Q: What does r2SCAN+rVV10 give for Mg4Sn11Te16 (P4/mmm)?
A: The volume per atom is 30.6 Å³/atom.

Task: estimate the an optimally tuned hybrid (PBE-based) result for monoclinic Lu$_{2}$GeO$_{5}$ (C2/c, No. 15).
Answer: tuned fraction of short-range exact exchange 29.5 % and spread of the WF selected for tuning 1.19 Å²